Simulation summary

Within r²SCAN, Ag1 As3 Ba2 Pt4 (P-4m2) is found to have a λ_dip (reflectance) of 410 nm and a dip reflectance of 35 %. AcMnIO6 (P312) was studied in r²SCAN, where its effective mass of holes in the a–b plane equals 16 m₀ and its hole effective mass along [001] equals 47 m₀. Au8 Ga2 Y1 (C2/m) was studied in r²SCAN, where its average Bader volume of Y equals 14.8 Å3, its average Bader volume of Au equals 20.5 Å3 and its average Bader volume of Ga equals 12.7 Å3. Within r2SCAN shifted to the HSE06 gap, Al2 B28 Mg1 (Cm) is found to have a n(0) of 3.05, an ε_inf of 9.29, a real refractive index (589 nm) of 3.40, an optical anisotropy Δn in the long-wavelength limit of 0.077, a birefringence Δn at 589 nm of 0.187 and an optical absorption edge at 1 μm⁻¹ (direct transitions only) of 1.80 eV. Ge1 Pt5 Zn2 (Pbam) was studied in r²SCAN, where its unscreened Drude ħω_p equals 3.13 eV, its unscreened plasma energy (minimum over polarisation directions) equals 2.72 eV, its lowest plasmon energy equals 18.51 eV, its plasmonic FOM (−Re ε/Im ε) at 633 nm equals 0.45, its solar absorptance of an opaque sample equals 36 % and its luminous transmittance of a 10 nm thick film equals 19 %. Within r²SCAN, Ba2 Ho1 O6 Re1 (Fm-3m) is found to have a reflectivity for light of wavelength 450 nm of 14 %, a reflectivity for light of wavelength 550 nm of 10 %, a reflectivity for light of wavelength 633 nm of 6 % and a reflectivity for light of wavelength 650 nm of 5 %. Within r2SCAN+rVV10, Ba3 Cl1 Ga1 S4 (Pnma) is found to have a V_zz(Ga) of -2.72 ×10²¹ V/m², an asymmetry parameter of the electric field gradient at Ga of 0.33, an absolute value of the nuclear quadrupole coupling constant of gallium of 11.3 MHz, a highest nuclear quadrupole resonance frequency of gallium of 5.73 MHz, a V_zz(Cl) of 2.18 ×10²¹ V/m² and an asymmetry parameter of the electric field gradient at Cl of 0.94. Within r²SCAN, Fe6 Ge6 Hf1 (P6/mmm) is found to have a reflectivity for light of wavelength 450 nm of 47 %, a reflectivity for light of wavelength 550 nm of 51 %, a reflectivity for light of wavelength 633 nm of 53 % and a reflectivity for light of wavelength 650 nm of 52 %. Cr2 Rb2 S6 U1 (C2/m) was studied in r2SCAN+rVV10 shifted to the HSE06 gap, where its RI (λ = 589 nm, ⊥ ab plane) equals 2.23, its refractive index along the b axis at 589 nm equals 2.62 and its refractive index n_a at 589 nm equals 2.73. Cl4 Cs1 Sn1 Tl1 (I4mm) was studied in r2SCAN+rVV10, where its CBM effective mass equals 0.40 m₀. Ca1 Fe4 Na4 O24 P6 (C2) was studied in r2SCAN+U, where its average Na Bader charge equals 0.90 e, its average Ca Bader charge equals 1.65 e, its average Fe Bader charge equals 2.03 e, its average P Bader charge equals 3.88 e and its average O Bader charge equals -1.53 e. Within r²SCAN, As1 F4 Rb1 (P2_1) is found to have a computed minimum vertical gap between the valence and conduction bands of 5.23 eV. In1 Pd4 Se8 (F-43m) was studied in r²SCAN, where its number of 4d electrons per palladium atom in filled states equals 8.8, its occupied Pd 4d band center relative to the Fermi level equals -3.93 eV, its number of 5s electrons per indium atom in filled states equals 1.1, its occupied In 5s band center relative to the Fermi level equals -6.57 eV, its number of 5p electrons per indium atom in filled states equals 1.6 and its number of 4p electrons per selenium atom in filled states equals 4.3. Within r²SCAN, Cd1 Cu2 S3 Se1 Si1 (Cm) is found to have a V_zz(Si) of -0.35 ×10²¹ V/m², an asymmetry parameter of the electric field gradient at Si of 0.85, a V_zz(Se) of 22.1 ×10²¹ V/m² and an asymmetry parameter of the electric field gradient at Se of 0.38. Ba2 O11 P2 Te1 Zn2 (P2_1/c) was studied in r²SCAN, where its number of 5s electrons per tellurium atom in filled states equals 1.3, its mean energy of the filled tellurium 5s states measured from the valence band edge equals -7.69 eV, its number of 5p electrons per tellurium atom in filled states equals 1.9, its mean energy of the filled tellurium 5p states measured from the valence band edge equals -3.83 eV, its number of 2p electrons per oxygen atom in filled states equals 5.2 and its mean energy of the filled oxygen 2p states measured from the valence band edge equals -2.66 eV. Within r²SCAN, Ba3 In4 Pd4 (Immm) is found to have an imaginary dielectric function ε_2 (interband only) at 3 eV of 13 and an imaginary dielectric function ε_2 (interband only) at 5 eV of 4.2. Au9 Sr2 Zn3 (C222) was studied in r²SCAN, where its density of states at the Fermi energy equals 0.25 per eV per atom. Bi5Ga3Cl12 (R-3c) was studied in HSE, where its computed energy band gap equals 2.4 eV. Within r²SCAN, Co1 Mo1 Zn1 (I4mm) is found to have a maximum ρλ over the transport axes of 46.9 ×10⁻¹⁶ Ω m². Within r²SCAN, Al1 Au1 Y2 (P4/mmm) is found to have a hyperbolic bandwidth of 0.00 eV and an average interband ε₂ between 800 and 2500 nm of 25. Ba2 Mg6 Pd1 Zn1 (Fm-3m) was studied in r²SCAN, where its number of 5p electrons per barium atom in filled states equals 6.0, its occupied Ba 5p band center relative to the Fermi level equals -14.18 eV, its number of 4d electrons per palladium atom in filled states equals 9.8, its occupied Pd 4d band center relative to the Fermi level equals -3.46 eV, its number of 3d electrons per zinc atom in filled states equals 10 and its occupied Zn 3d band center relative to the Fermi level equals -7.50 eV. Within r2SCAN+rVV10, C9H9Br2CuN2 (C2/m) is found to have an average Bader volume of N of 13.7 Å3, an average Bader volume of H of 5.9 Å3, an average Bader volume of Cu of 14.4 Å3, an average Bader volume of C of 9.6 Å3 and an average Bader volume of Br of 36.0 Å3. Within r2SCAN+rVV10, At3 P1 Zn3 (Pm) is found to have a valence-band separation E_v1 − E_v2 of 0.06 eV. Within r²SCAN, Ca2 Fe1 Ir3 Si4 (P-4m2) is found to have a number of 3d electrons per iron atom in filled states of 6.9, an occupied Fe 3d band center relative to the Fermi level of -2.22 eV, a number of 5d electrons per iridium atom in filled states of 8.3, an occupied Ir 5d band center relative to the Fermi level of -3.47 eV, a number of 3p electrons per silicon atom in filled states of 3.0 and an occupied Si 3p band center relative to the Fermi level of -4.07 eV. Ga1 Pt2 Si1 (Pmmn) was studied in r²SCAN, where its formation energy equals -0.7 eV/atom. Cs1 Cu1 Mn1 Se2 (Cmme) was studied in r2SCAN+rVV10 shifted to the HSE06 gap, where its optical absorption edge at 1 μm⁻¹ (direct transitions only) equals 2.91 eV, its computed onset–gap separation (E_onset − E_gap) equals 0.07 eV, its optical absorption edge at 10 μm⁻¹ (direct transitions only) equals 3.30 eV, its direct absorption coefficient at 589 nm equals 0.00 per μm and its theoretical maximum power conversion efficiency of a 0.5 μm thick solar cell from direct absorption equals 5.5 %. Ba2 Ga1 Ge4 Mg3 (P-4m2) was studied in r²SCAN, where its plasma frequency ω_p equals 4.31 eV, its √⟨v_F²⟩ equals 9.36 ×10⁵ m/s, its λ × ρ_0 equals 28.4 ×10⁻¹⁶ Ω m², its lowest free-carrier plasma energy equals 0.53 eV, its largest principal plasma frequency equals 5.27 eV and its resistivity scaling figure of merit ρλ for the best axis equals 19.1 ×10⁻¹⁶ Ω m². Within r2SCAN+rVV10, anti-Ruddlesden-Popper Ca4Sb2O is found to have an average Ca Bader charge of 1.42 e, an average Sb Bader charge of -2.07 e and an average O Bader charge of -1.55 e. Within r2SCAN+U, potassium tetrafluorocobaltate(II) (K2CoF4) (C2/m) is found to have an absolute value of the nuclear quadrupole coupling constant of cobalt of 99.0 MHz and a highest nuclear quadrupole resonance frequency of cobalt of 20.9 MHz. Within r2SCAN+rVV10, C3H2KN5O5 (P2_1/c) is found to have a convex hull distance ΔE_hull of 577 meV per atom, an atomization energy per atom of 4.55 eV/atom and a crystal density of 2.13 g/cc. MgMnVF6 (P42nm) was studied in r2SCAN+U, where its net magnetic moment μ equals 0.2 μB/atom. HTB-iron(III) fluoride (Cmcm) was studied in HSE, where its computed energy band gap equals 5.0 eV.